First-principles data

Compound & Case & Functional & Remark & Initial-state O 1s binding-energy shift (relative to its element's mean in the defect-free film) [eV] & Initial-state O 1s binding-energy shift (relative to the same atom without the defect) [eV] \\
\hline
InGaZnO$_4$ with an amorphous structure & O atom (bonded to 2 Ga and 1 Zn; 3.03 Å from the defect) at interstitial H (charge -1; as H on metal; nearest metals Zn at 1.7 Å, Zn at 1.7 Å, In at 2.6 Å, Ga at 3.3 Å and Zn at 3.3 Å) & DFT (r2SCAN) & not checked against measurements; a learned potential made the glass; usually not the lowest form at this charge; without the cell's charged background, about 0.2 eV higher per unit of positive charge; with the core hole its sign may differ & -0.82 & -0.01 \\